First-principles data

| Crystal | Symmetry | lab value | Theory | Remark | Result |
|---|---|---|---|---|---|
| Th2SbTe | R-3m | - | PBEsol | - | calculated energy band gap 0.0 eV |
| Li2SrSi | Pmmn | - | r2SCAN | - | volume per atom 23 Å^3/atom |
| Na2TeO3 | Cc | - | r2SCAN | without LO-TO splitting | maximum zone-center phonon frequency (no LO-TO splitting) 712 cm-1 |
| Mg5Pt5Zn6Al4 | I-4 | - | r2SCAN | - | ρ 8.86 g/cm^3; ΔE vs. competing phases 164 meV per atom; crystal binding energy relative to isolated atoms 3.54 eV per atom; density of states at the Fermi energy 0.24 per eV per atom |
| Mg2NbN3 | Cm | - | r2SCAN | without LO-TO splitting | maximum zone-center phonon frequency (no LO-TO splitting) 708 cm-1 |
| Ac2ZnO4 | P4/nmm | - | HSE06 | - | calculated energy band gap 3.0 eV |
| ScHfBeAl3 | R-3m | - | r2SCAN | - | ρ 5.29 g/cm^3; ΔE vs. competing phases 31 meV per atom; crystal binding energy relative to isolated atoms 4.59 eV per atom; density of states at the Fermi energy 0.64 per eV per atom |
| YNiGa4 | Cmcm | - | r2SCAN | - | net magnetization 0.0 μB/atom |
| CrB-type HfPt | - | - | phonons alone in r2SCAN, at 300 K | - | electron λ_mfp (300 K, r2SCAN) 9.6 nm |
| Hg4SbCl5 | P1 | - | r2SCAN+rVV10 | - | ρ 6.55 g/cm^3; ΔE vs. competing phases 60 meV per atom; crystal binding energy relative to isolated atoms 1.91 eV per atom |
| alpha-NaOH | Cmcm | - | r2SCAN+rVV10 | - | effective hole mass m_h* along the direction of largest mass 6.39 m0; energy separation to the next band at the valence band maximum 0.21 eV; minimum energy separation to the next conduction band for states near the CBM 5.00 eV; minimum splitting between the top two valence bands near the VBM 0.01 eV; mean conduction-band effective mass parallel to the layers 0.48 m0 |
| Cs2HfF6 | P-3m1 | - | HSE06 | - | calculated smallest direct band-gap energy E_g,dir 9.68 eV |
| zincblende CdTe | - | band gap = 1.44 eV (cubic, direct) | HSE06 | - | calculated energy band gap 1.6 eV |
| TlFeOF2 | P4/mmm | - | r2SCAN | - | ρ 7.69 g/cm^3; ΔE vs. competing phases 121 meV per atom; crystal binding energy relative to isolated atoms 4.20 eV per atom |
| HgTaS2 | P63/mmc | - | PBEsol | - | net magnetization 0.0 μB/atom |
| zircon-type ScAsO4 | I41/amd | - | r2SCAN+D4 | - | ρ 4.45 g/cm^3 |
| Sr3BiBr3 | Pm-3m | - | DD-r2SCANH with spin-orbit coupling | - | DD-r2SCANH minimum direct gap minus fundamental gap 0.00 eV |
| NaAsH2 | C2 | - | r2SCAN+rVV10 | - | formation energy from the elements -0.2 eV per atom |
| RbN4Br | P4/mmm | - | HSE06 | - | calculated smallest direct band-gap energy E_g,dir 3.92 eV |
| Ta2ReTc | Fm-3m | - | PBEsol, harmonic | - | minimum PBEsol ω_opt at Γ (< 0 if imaginary) 170 cm-1; highest Γ-point phonon frequency without LO-TO splitting (PBEsol) 225 cm-1; lowest cell-doubling zone-boundary phonon frequency from PBEsol (imaginary frequencies given as negative) 113 cm-1; most negative imaginary-mode wavenumber calculated with the PBEsol functional (0 if none) 0 cm-1; ω_max (PBEsol phonons) 240 cm-1; average phonon wavenumber in GGA-PBEsol 170 cm-1 |
| BaPtSn3 | I4mm | - | r2SCAN | - | width of the spectral range with hyperbolic behavior 0.00 eV; CIELAB chroma 1; L* value 79; redness (a*) -1; b* 1; minimum principal-axis plasma energy ħω_p,min 3.73 eV |
| Li5BaCu3 | P6/mmm | - | r2SCAN | - | formation energy from the elements 0.1 eV per atom |
| Ba3Ag2Te4 | Cm | - | r2SCAN+rVV10 | - | calculated smallest direct band-gap energy E_g,dir 1.03 eV |
| SrRu2Sb2 | I4/mmm | - | r2SCAN | - | width of the spectral range with hyperbolic behavior 0.00 eV; CIELAB chroma 13; L* value 74; redness (a*) -4; b* 12; minimum principal-axis plasma energy ħω_p,min 2.99 eV |